Computed values

- a-InZnO (In:Zn = 1:3), Zn atom (bonded to 3 O; to 4 O without the defect; 2.25 Å from the defect) at an O vacancy with one H 3.4 Å away (charge -1; as H on metal; the missing O was bonded to 3 In and 1 Zn; the metals nearest to the vacant site are In at 1.7 Å, Zn at 2.0 Å, Zn at 2.2 Å, Zn at 2.7 Å and Zn at 3.0 Å): r²SCAN (remark: such values missed their lab check; a learned potential made the glass; it may ionize in a larger cell; metals trap two of the electrons, and in HSE06 such forms are almost never as stable as charge +1) ⁶⁷Zn quadrupole coupling C_Q (eQV_zz/h) 46.3 MHz, asymmetry parameter η of the electric field gradient tensor 0.66
- amorphous InGaZnO4, Zn atom (bonded to 5 O; 2.42 Å from the defect) at an O vacancy (charge +2; the missing O was bonded to 1 In, 1 Ga and 2 Zn; nearest metals Zn at 2.2 Å, Zn at 2.4 Å, Ga at 2.5 Å, In at 2.6 Å and Ga at 3.5 Å): LAK on r2SCAN geometries (remark: such values missed their lab check; a learned potential made the glass; the sign means little, as η is near 1) ⁶⁷Zn quadrupole coupling C_Q (eQV_zz/h) 12.2 MHz
- single Re adatom on low-cristobalite SiO2(101) with 4.9 F per nm², unreacted with the surface: rev-vdW-DF2 (remark: the same calculation in r2SCAN+rVV10 missed its lab check; rests on an intact structure that is metastable against reacting with the surface) atomic binding energy to the surface, referenced to the atom in vacuum (positive if bound) 0.15 eV
- N on O's site with added F near the interface of amorphous Al2O3 on amorphous InGaZnO4, 6.5 Å into the amorphous InGaZnO4 from interface 1: r²SCAN (remark: one site in one model; includes a wider rearrangement of the stack; its depth differs with its charge; not checked against measurements) E_b(F) referenced to F interstitial 6.3 Å inside a-InGaZnO4, bound > 0, E_F = E_C of a-InGaZnO4 0.27 eV
- HfN (Fm-3m), Sb_Hf, rich limits set by the pure elements or spontaneous vacancies, ignoring other compounds: PBEsol on r2SCAN geometries (remark: not checked against measurements) defect formation energy of dissolved Sb, Hf-rich chemical potentials, bulk Sb reference 6.85 eV, defect formation energy of dissolved Sb, N-rich chemical potentials, bulk Sb reference 4.95 eV
- H-covered Ge(110) with one adatom bound to each topmost Ge, etch step (*Ge)(*GeH)2GeF + H2O(g) → (*GeH)2GeF(OH) + *GeH (H2O breaking the Ge-Ge back bond), 1.36 nm² cell: rev-vdW-DF2//r2SCAN+rVV10 (remark: r2SCAN+rVV10 missed its lab check on barriers) E_act (adsorbed reactants → TS) 1.30 eV, transition state energy E_TS referenced to the free reactants 1.02 eV, reverse activation barrier 0.72 eV
- MgCl2 layer stacked antiparallel on HfS2 in the stacking midway between AbC AcB and AbC BaC, sites lettered from the bottom, anions in capitals, strained to a common lattice: HSE06-D3(BJ) on r2SCAN+rVV10 geometries (remark: not checked against measurements; sensitive to the layer spacing, which this method didn't relax) energy referenced to the AbC AcB stacking order 17.90 meV per unit cell
- interstitial H near the nitrided SiO2/4H-SiC(11-20) interface, 2.3 Å into the amorphous SiO2 from interface 1, bonded to 1 N at charge +1, bonded to 1 Si at charge -1: HISS (remark: one site in one model; its depth differs with its charge; the same calculation in HSE06 missed its lab check) +1/-1 CTL referenced to the 4H-SiC VBM 3.14 eV